Computed values

With a collision-limit estimate on CCSD(T)//PBE0-D3(BJ) with Lindemann falloff, we obtain for the gas-phase reaction HfCpCl3 → HfCpCl2 + Cl (remark: not checked against measurements) a log10 of an upper bound on the rate constant in s⁻¹ (300 °C, in 100 Pa of N2) of -27.7.
Calculations on the gas-phase reaction NbCp(CO)4 → NbCp(CO)3 + CO with a collision-limit estimate on ωB97M(2)//PBE0-D3(BJ) with Lindemann falloff (remark: not checked against measurements; a ground state's spin is unsure; the products need a change of spin) yield a log10 of an upper bound on the rate constant in s⁻¹ (300 °C, in 100 Pa of N2) of 1.6.
With a collision-limit estimate on CCSD(T)//PBE0-D3(BJ) with Lindemann falloff, we obtain for the gas-phase reaction CH2CNCCH → CH2CN + CHC (remark: not checked against measurements) a log10 of an upper bound on the rate constant in s⁻¹ (300 °C, in 100 Pa of N2) of -12.8.
Calculations on the gas-phase reaction IrCl3 → IrCl2 + Cl with a collision-limit estimate on PBE0-D3(BJ) with Lindemann falloff (remark: not checked against measurements; spin-orbit coupling is treated only roughly) yield a log10 of an upper bound on the rate constant in s⁻¹ (300 °C, in 100 Pa of N2) of -9.9.